Calculated properties

According to r2SCAN, O-deficient site (V_O) with added S close to the a-ZrO<sub>2</sub>/a-Al<sub>2</sub>O<sub>3</sub> interface (0.1 Å into the a-Al<sub>2</sub>O<sub>3</sub> from interface 1) (remark: one site in one model; a metastable level in HSE06; the defect moves or rebonds away from this site; includes a wider rearrangement of the stack; an unsure charge correction; the same calculation in HSE06 missed its lab check) has a thermodynamic transition level ε(+5/+4) relative to the valence band maximum of amorphous ZrO<sub>2</sub> of 0.49 eV.
At the HISS level, an O vacancy near the interface of amorphous ZrO2 on amorphous SiO2 (3.0 Å into the amorphous ZrO2 from interface 2, at a site bonded to 4 Zr) (remark: one site in one model; one charge is only metastable; the glass itself may hold the carrier; a lower structure may be missing; the same calculation in HSE06 missed its lab check) shows a thermodynamic transition level ε(+2/+1) relative to the valence band maximum of amorphous ZrO<sub>2</sub> of 5.90 eV.